When Cl substituting for S in MoTaS₂Se₂ [P6̄m2, #187] (1-in-8 replacement) is calculated with rev-vdW-DF2 (remark: doubtful: it includes the strain energy of another functional's geometry), the ΔE_sub is -0.54 eV.

We ran r²SCAN+SOC on a (0 0 1)-oriented surface of Hf₂ZrMoPb₂ intermetallic [Immm, #71] (thickness t = 7.6 Å) and found that its calculated energy gap is 0.00 eV.

We ran PBEsol on a sheet of Pb3Bi2Sb4Te12 and found that its ionization potential is 5.18 eV.

We ran PW91 on quartz (SiO₂) [P3₁21, #152] (remark: doubtful: it includes the strain energy of another functional's geometry) and found that its ΔE_f is -2.74 eV per atom. Experiment gives it a formation enthalpy of -910.6 kJ/mol (low-quartz, 298 K).